| compound | system | functional | remark | result |
|---|---|---|---|---|
| Si2H6* → SiH3SiH2* + H* step on Si-terminated t-MoSi2(112) at a PF3 precoverage of 4.0 nm⁻² | surface cell area 1.24 nm² | harmonic transition-state theory on r2SCAN+rVV10//rev-vdW-DF2 | the same calculation in rev-vdW-DF2 missed its lab check on clean surfaces' barriers; the layer has a lower arrangement that the search missed; the surface itself rearranges; counts from the reactant's rearranged layer; the top may be too high, as its layer is in a higher form than the reactant's; the search may have missed a lower arrangement of the layer | decadic logarithm of the reactive sticking coefficient at 300 °C in the absence of blocking by the layer -3.1 |
| amorphous In-Ga-Zn oxide (In:Ga:Zn = 1:2:1) | In atom (neighbours O at 2.09, 2.15, 2.21 and 2.32 Å; nearest metal Zn at 2.86 Å; 1.78 Å from the defect) with the most spin in its sphere at an O vacancy with one H 3.4 Å away (charge 0; as H on metal; the missing O was bonded to 1 In, 2 Ga and 1 Zn; the metals nearest to the vacant site are In at 1.8 Å, Zn at 2.0 Å, Ga at 2.5 Å, Ga at 3.2 Å and Ga at 3.3 Å) | HSE06 on r2SCAN geometries | a learned potential made the glass; this form is never the stable one in HSE06 | s-orbital spin population in the atom's PAW sphere 0.190 electrons; α minus β p-electron population in the atom's PAW sphere 0.108 electrons; atomic d spin population ρd within the PAW radius 0.004 electrons |
| AlN (aluminum nitride) | Zr dopant on an Al site complexed with a Zn dopant on an Al site, charge +1, spin 1/2, about Cs symmetry, nucleus: Zn with 4 N at 1.96 to 2.18 Å, part of the defect, 2.18 Å from the atom with the most spin | DD-PBE0 on HSE06 geometries | - | CQ(⁶⁷Zn) 49.0 MHz; atomic spin population (Voronoi partitioning) 0.051 electrons |
| amorphous In-Ga-Zn oxide (In:Ga:Zn = 3:1:1) | O atom (of a hydroxyl; neighbours In at 2.20 Å (which has 5 O), In at 2.22 Å (5 O), In at 2.40 Å (6 O); H at 1.003 Å; 1.0 Å from the defect) at interstitial H (charge +1; as a hydroxyl; nearest metals In at 2.6 Å, Ga at 2.7 Å, In at 2.7 Å, In at 2.8 Å and In at 2.8 Å), 1 eV broadening, energy scale calibrated to ZnO's measured peak | LAK with a full core hole on r2SCAN geometries | not checked against measurements; a learned potential made the glass | O K-edge absorption cross section at the 1st of 4 peaks 0.66 Mb; peak absorption cross section at the oxygen K edge (2nd peak out of 4) 0.58 Mb; O K-edge absorption cross section at the 3rd of 4 peaks 1.33 Mb; O K-edge NEXAFS peak height (absolute cross section, 4th of 4 peaks) 0.38 Mb |